- clean NiSi(010) surface (indexed in Pnma with b as the shortest axis), surface Si atom (bonded to 3 Ni, and to 2 O of the adsorbate; 0.3 Å above the adsorbate-free surface's top heavy atom) beside reacted O3 (split into O (on Si) and 2 × O (on Ni and Si)), coverage 0.89 × 10¹⁴ cm⁻²: r²SCAN+rVV10 (remark: the thin slab distorts; the surface is metastable, as it has a lower form; other products may be lower) shortest Si-Ni bond distance 2.29 Å, Si-Ni bond length (max) 2.48 Å, shortest Si–O bond length to the adsorbate 1.69 Å, longest Si–O bond length to the adsorbate 1.74 Å